Q: What does DFT (r2SCAN) give for As at a substitutional site complexed with Sn at a substitutional site in Ge (at the measured lattice, charge +1)?
A: The mean Bader charge on 3 Ge atoms at 3.1 Å from the defect centre is 0.12 e, the mean Bader charge on 3 Ge atoms at 3.2 Å from the defect centre is -0.09 e, the mean Bader charge on 5 Ge atoms at 4.2 Å from the defect centre is 0.00 e and the mean Bader charge on 6 Ge atoms at 5.1 Å from the defect centre is 0.01 e.